Simulation summary

We ran r2SCAN ΔSCF on r2SCAN+rVV10 geometries on an O atom (in a molecule with no bond to the surface; bonded to H and O; accepting an H bond from O, donating an H bond to O) of intact adsorbed H2O2 on SiO₂(101) (α-cristobalite, single SiOH: 4.9 nm⁻²) (coverage 0.61 per nm²) (remark: not checked against measurements) and found that its initial-state part of the O 1s shift (relative to O bonded to H and O in gaseous H2O2) is 0.84 eV.
We ran r2SCAN ΔSCF on r2SCAN+rVV10 geometries on an O atom (bonded to C, and to Al of the surface) of intact adsorbed HCOOH on clean α-Al₂O₃(0001) surface (coverage 0.73 per nm²) (remark: at best metastable, as a reacted form is lower) and found that its initial-state contribution to the O 1s core-level shift relative to the substrate peak is 3.48 eV.